Calculated properties

Crystal & Symmetry & System & Functional & Remark & Result \\
\hline
tetragonal (P42/nmc) ZrO2:Al with Al at a cation-site fraction of 12.5% and compensating V_O at an O-site fraction of 3.12% & - & Zr28Al4O62 SQS supercell, one configuration, matched to the polar phase's (111) plane at +2% biaxial strain, own lowest-energy orientation & HSE06 on r²SCAN+rVV10 geometries & not checked against measurements; the polar phase is strongly distorted; the tetragonal cell is distorted, and is tetragonal only on average & highest occupied state relative to that of the polar Pca2_1 film (anion alignment) 0.00 eV; conduction band edge relative to that of the polar Pca21 film, with levels aligned at the anions 0.01 eV \\
ordered Hf0.5Zr0.5O2 & Pc & Sr replacing Hf neighboring N replacing O (Sr_Hf–N_O), polar orthorhombic phase, Hf and Zr in alternate (001) planes, charge 0, spin 1/2, on the O site with 2 Hf and 1 Zr at a mean 2.11 Å, about C1 symmetry, nucleus: N with 1 O at 1.38 Å, 1 Hf at 2.17 Å, 1 Zr at 2.19 Å and 1 Sr at 2.70 Å, part of the defect and with the most spin & DD-PBE0 on HSE06 geometries & - & isotropic hyperfine parameter A_iso of ¹⁴N 25.9 MHz; ¹⁴N dipolar HFCC A_dip (A∥ = A_iso + 2A_dip) 38.8 MHz; ¹⁴N nuclear quadrupole coupling constant -6.58 MHz; Voronoi atomic spin population ρ 0.738 electrons \\
a 2-atom Bi cluster on bare ZrN(100) & - & lowest form found, unreacted with the surface & RPBE & the same calculation in r2SCAN+rVV10 missed its lab check & energy gain per atom on clustering of isolated adatoms (positive if clustering is favorable) -0.01 eV; E_(N−1) + E1 − EN (adsorbed clusters and isolated adatom) -0.03 eV; Eb/n relative to isolated gas-phase atoms (positive = bound) 2.17 eV \\
amorphous Ga2O3 & - & O atom (bonded to 3 Ga; 2.66 Å from the defect) at interstitial H (charge -1; as a hydroxyl; nearest metals Ga at 2.3 Å, Ga at 2.5 Å, Ga at 2.7 Å, Ga at 2.8 Å and Ga at 3.0 Å) & r2SCAN & not checked against measurements; a learned potential made the glass; metals trap two of the electrons; includes a lasting rearrangement of the glass; without the cell's charged background, about 0.2 eV higher per unit of positive charge; with the core hole its sign may differ & O 1s binding energy shift in the initial-state approximation, relative to the O mean in the pristine film -0.10 eV; change in the atom's initial-state O 1s binding energy on introducing the defect -0.05 eV \\
gaseous disilazane & - & N atom (bonded to H and 2 Si), isolated gas-phase molecule & all-electron r²SCAN ΔSCF on r²SCAN+rVV10 geometries & - & shift in N 1s core ionisation energy relative to nitrogen attached to 3 H in NH3 gas -1.22 eV \\
lone silver adatom on Ag(110) & - & - & r²SCAN+rVV10 & - & nearest Ag neighbor distance at the minimum-energy binding site 2.70 Å; height above the topmost atom of the clean surface at the most stable adsorption site 1.25 Å; Bader charge at the preferred adsorption site -0.02 e; adatom local spin magnetic moment, magnitude, by Hirshfeld analysis at the energetically most favorable site 0.00 Bohr magnetons \\
polar orthorhombic (Pca21) HfO2 with Sn on 6.25% of the cation sites & - & (001) film at -2% biaxial strain, one quasi-random Hf30Sn2O64 cell, lowest unconstrained path found for polarization reversal in 32 formula units & r²SCAN+rVV10 & not checked against measurements; the path passes a structure below both polar states & energy barrier to polarisation reversal, ΔEb 33.7 meV per formula unit \\
O_i point defect near the interface of a-HfO2 on a-In3GaZn2O8 & - & a-HfO2 side, 5.9 Å from interface 1, nearest neighbors 2 Hf and 1 O (q = +2), 3 Hf (q = -2) & r2SCAN & one site in one model; a metastable level in HSE06; the glass itself may hold the carrier; includes a wider rearrangement of the stack; the defect moves or rebonds away from this site; not converged with the cell's size; its depth differs with its charge; the same calculation in HSE06 missed its lab check & -1/-2 CTL referenced to the VBM of amorphous In3GaZn2O8 0.29 eV \\
α-cristobalite SiO2(101) with a single-silanol density of 4.9 nm⁻² & - & band of the antisymmetric deformation of CH3 bonded to N (mixed with the umbrella of CH3 bonded to N; 12 modes per cell) at the reacting site after the step La-O-H* + Hf(NMe2)4 → La-O-Hf(NMe2)3* + HNMe2 (earlier: LaCp3 binds at O-H and loses Cp as CpH, then H2O replaces the grafted group's Cp with OH, releasing CpH (twice)), lateral cell size 1.6 nm² & PBEsol & not checked against measurements; another conformer than in r2SCAN+rVV10; other bonds also changed, which the equation doesn't show; the product may have lower forms; rough, from few k-points & infrared band strength per cell, summed over the two in-plane axes 62 km/mol \\
SiH2I2* → SiHI2* + H* over Ni-terminated δ-Ni2Si(100) (axes b < a < c) in the presence of 5.7 I per nm² & - & simulation cell of 1.05 nm² in the surface plane & RPBE//rev-vdW-DF2 & not checked against measurements; an adsorbed state may be short-lived & ΔrE for separately adsorbed species -0.21 eV \\
amorphous Ga-Zn oxide (Ga:Zn = 1:5) & - & O atom (of those within 4 Å) whose 1s level changes most at an O vacancy (charge +2) & r²SCAN with half a core hole & such values missed their lab check; a learned potential made the glass; some sites include a lasting rearrangement of the glass & mean O K-edge absorption onset over 29 sites (cross-section threshold 0.25 Mb, 1 eV broadening, calibrated to the measured ZnO peak) 531.78 eV; lower end of the range of oxygen K-edge onsets across 29 sites (defined at 0.25 Mb, 1 eV spectral broadening, energy axis calibrated with the measured ZnO peak) 531.04 eV; maximum O K-edge absorption onset over 29 sites (cross-section threshold 0.25 Mb, 1 eV broadening, calibrated to the measured ZnO peak) 532.50 eV; 1σ width of the distribution of O K-edge absorption onset energies over 29 sites 0.39 eV; average O K-edge XAS onset for the 5 atoms with 1 Ga and 2 Zn nearest neighbors (σ_abs = 0.25 Mb, 1 eV broadening, calibrated against the measured peak of ZnO) 531.55 eV; average O K-edge XAS onset for the 12 atoms with 1 Ga and 3 Zn nearest neighbors (σ_abs = 0.25 Mb, 1 eV broadening, calibrated against the measured peak of ZnO) 531.95 eV \\
isolated Ru adatom at the A step of stepped Ru(0001), the step having a square microfacet and W in every third edge site & - & - & PBEsol & the added element's arrangement is assumed & closest W contact distance at the base of the step 2.49 Å; Bader charge at the foot of the step -0.16 e; magnitude of the Hirshfeld spin moment at the step's foot 0.00 Bohr magnetons \\
gaseous Sb4 & - & name: tetraantimony & binary-encounter-Bethe (BEB) theory on G0W0 levels//ωB97X-D3(BJ) & this method missed its lab check & total electron-impact ionization cross section at the peak 22.6 Å² \\
In-Zn-O in the amorphous phase (In:Zn at. ratio 5:1) & - & nearest metal to an H on metal at interstitial H (charge -1) & LAK ΔSCF on r²SCAN geometries & not checked against measurements; a learned potential made the glass; some sites include a lasting rearrangement of the glass; most sites probably have a lower form & Zn 2p XPS BE shift variability between sites where the probed atom is Zn (1 SD, n = 5) 0.18 eV \\
tetragonal SrTiO3 & - & Co replacing Ti (Co_Ti), charge -2, spin 3/2, about Ci symmetry, nucleus: O with 1 Ti at 1.81 Å, 1 Co at 2.05 Å and 4 Sr at 2.70 to 2.79 Å, 2.05 Å from the atom with the most spin, mean of 6 alike & r²SCAN on HSE06 geometries & some of the distortion may be the host's own & ¹⁷O quadrupolar coupling constant CQ -0.75 MHz; Voronoi atomic spin population ρ 0.050 electrons \\
distorted, bare (100) slab of cubic TaN & - & C atom (bonded to 3 H and C; one of 4 alike) of intact adsorbed Hf(NEtMe)4, surface coverage 0.65 nm⁻² & RPBE ΔSCF on r²SCAN+rVV10 geometries & not checked against measurements; the thin slab distorts; the surface is metastable, as it has a lower form; the slab is probably too thin, so it may be 0.4 eV off; the hole is probably overscreened in this small cell; a charge-transfer final state, so the main line may lie higher & core-level C 1s binding-energy shift (relative to C bonded to 3 H and C in gaseous Hf(NEtMe)4, after adding the adsorbate-free surface's work function) -0.54 eV \\
Ni(111) with adsorbed Ni(CH3)Cl & - & - & rev-vdW-DF2 & - & net adsorbate charge (Bader partitioning of the electron density) -0.35 e; work function shift on adsorption at 1 adsorbate per 0.85 nm² -0.33 eV; wavenumber of the stiffest harmonic adsorbate mode 3002 cm⁻¹ \\
an O vacancy with added H near the interface of monoclinic HfO2(001) on amorphous SiO2 & - & 2.5 Å into the monoclinic HfO2 from interface 1 & HISS & one site in one model; a metastable level in HSE06; includes a wider rearrangement of the stack; the same calculation in HSE06 missed its lab check & 0/-1 transition energy with respect to the valence-band top of monoclinic HfO2 5.13 eV \\
Si(110), with one H on each top Si atom & - & etch step (*Si)(*SiH)SiF2 + F2(g) → (*Si)SiF3 + *SiHF (F2 breaking the Si-Si chain bond; once the site has reacted with 1 HF), 1.25 nm² cell & rev-vdW-DF2//r²SCAN+rVV10 & not checked against measurements; the molecule's second half may instead land elsewhere or escape & ΔE_rxn from isolated reactants to product -7.11 eV \\
Fe & Im-3m & in shear on (123) along [-1-11], other stresses relaxed & PBEsol & - & min. phonon freq. (17.5% shear strain, small-supercell q-points, excl. Γ acoustic modes, imaginary if < 0) 4.04 THz \\
In-Ga-O in the amorphous phase (In:Ga at. ratio 1:2) & - & H atom (of a hydroxyl; nearest O at 0.986 and 1.70 Å; its O has Ga at 1.90 Å (which has 4 O), Ga at 2.15 Å (6 O), In at 2.59 Å (5 O)) at interstitial H (charge +1; as a hydroxyl; nearest metals Ga at 2.3 Å, Ga at 2.7 Å, In at 2.7 Å, Ga at 2.8 Å and Ga at 2.9 Å) & HSE06 on r²SCAN geometries & such values missed their lab check, which had only other elements; a learned potential made the glass; includes a lasting rearrangement of the glass & ²H quadrupole coupling constant C_Q 0.228 MHz; electric field gradient asymmetry parameter 0.09 \\
In-Zn-O in the amorphous phase (In:Zn at. ratio 1:2) & - & Zn atom (bonded to 4 O at 1.92 to 2.04 Å) (the lower in coupling of 2 such), sample 7, generated by quenching, no defect introduced & HSE06 on r²SCAN geometries & such values missed their lab check; a learned potential made the glass & ⁶⁷Zn NMR quadrupolar coupling parameter C_Q 9.5 MHz \\
otherwise hydrogen-terminated Ge(001) 2x1 surface & - & reaction SiH2CH3* + H* → SiH2* + CH4(g) (elimination from an adsorbed fragment; the group's CH3 leaves with the other site's H) at the two atoms of one dimer (Ge-SiH2CH3 and Ge-H), 2.56 nm² slab cell & r²SCAN+rVV10 & not checked against measurements; the path's product lies well above the lowest & energy change of reaction, final state = separated products 1.62 eV; reaction energy to the adsorbed products, before desorption 1.50 eV; product desorption energy 0.11 eV \\
alpha-Al2O3 & R-3c & Ga replacing Al neighboring C replacing Al (Ga_Al–C_Al), charge 0, spin 1/2, about C1 symmetry, nucleus: O with 1 C at 1.39 Å and 3 Al at 1.96 to 2.17 Å, 1.39 Å from the atom with the most spin & DD-PBE0 on HSE06 geometries & this charge is never the stable one & isotropic hyperfine interaction with the oxygen-17 nucleus -14.8 MHz; uniaxial hyperfine constant b of the oxygen-17 nucleus (A∥ = a + 2b) -13.7 MHz; ¹⁷O quadrupolar coupling constant CQ -9.13 MHz; Voronoi atomic spin population ρ 0.065 electrons \\